[r2SCAN+U] LaFe3(BO3)4 in R32, at 600 K: median MFP of heat-carrying phonons = 4.0 nm, median heat-carrier speed = 2.7 km/s, thermal-conductivity-weighted median phonon lifetime = 1.5 ps
[r2SCAN] SnMnCa in #129, calculated at 300 K: median MFP of heat-carrying phonons = 38 nm, median heat-carrier speed = 2.3 km/s, thermal-conductivity-weighted median phonon lifetime = 16 ps
[r2SCAN+rVV10] Ba₃Se₂S in #164, calculated at 600 K: median MFP of heat-carrying phonons = 15 nm, median heat-carrier speed = 1.8 km/s, thermal-conductivity-weighted median phonon lifetime = 8.1 ps
[r2SCAN] Co₇W in #187, calculated at 300 K: median MFP of heat-carrying phonons = 15 nm, median heat-carrier speed = 2.4 km/s, thermal-conductivity-weighted median phonon lifetime = 6.0 ps
[r2SCAN] TiSe₂O₆ in #14, calculated at 300 K: median MFP of heat-carrying phonons = 1.8 nm, median heat-carrier speed = 1.9 km/s, thermal-conductivity-weighted median phonon lifetime = 1.2 ps
[r2SCAN] quartz-type boron arsenate, calculated at 300 K: median MFP of heat-carrying phonons = 89 nm, median heat-carrier speed = 3.8 km/s, thermal-conductivity-weighted median phonon lifetime = 16 ps
[r2SCAN] KNaZnP2O7 in P21/c, at 300 K: median MFP of heat-carrying phonons = 6.2 nm, median heat-carrier speed = 2.4 km/s, thermal-conductivity-weighted median phonon lifetime = 2.6 ps
[r2SCAN] MgCuO₂ in #67, calculated at 300 K: median MFP of heat-carrying phonons = 52 nm, median heat-carrier speed = 3.9 km/s, thermal-conductivity-weighted median phonon lifetime = 11 ps
[r2SCAN+U] TiPdNi₂O₆ in #146, calculated at 600 K: median MFP of heat-carrying phonons = 28 nm, median heat-carrier speed = 3.7 km/s, thermal-conductivity-weighted median phonon lifetime = 6.4 ps
[r2SCAN+rVV10] Ca2Bi in I4/mmm, at 600 K: median MFP of heat-carrying phonons = 17 nm, median heat-carrier speed = 2.2 km/s, thermal-conductivity-weighted median phonon lifetime = 7.9 ps
[r2SCAN+rVV10] ZnAg₂SiTe₄ in #121, calculated at 300 K: median MFP of heat-carrying phonons = 13 nm, median heat-carrier speed = 1.6 km/s, thermal-conductivity-weighted median phonon lifetime = 10 ps
[r2SCAN+rVV10] tungsten sulfoselenide in #164, calculated at 600 K: median MFP of heat-carrying phonons = 130 nm, median heat-carrier speed = 2.7 km/s, thermal-conductivity-weighted median phonon lifetime = 33 ps
[r2SCAN] CrYS₃ in #62, calculated at 600 K: median MFP of heat-carrying phonons = 6.3 nm, median heat-carrier speed = 2.6 km/s, thermal-conductivity-weighted median phonon lifetime = 2.3 ps
[r2SCAN+U] BaNiSe₂O₈ in #148, calculated at 300 K: median MFP of heat-carrying phonons = 14 nm, median heat-carrier speed = 2.1 km/s, thermal-conductivity-weighted median phonon lifetime = 4.9 ps
[r2SCAN+rVV10] BaGeS2 in P21/c, at 300 K: median MFP of heat-carrying phonons = 5.6 nm, median heat-carrier speed = 1.5 km/s, thermal-conductivity-weighted median phonon lifetime = 3.8 ps
[r2SCAN] TaO₅As in #85, calculated at 300 K: median MFP of heat-carrying phonons = 41 nm, median heat-carrier speed = 2.7 km/s, thermal-conductivity-weighted median phonon lifetime = 13 ps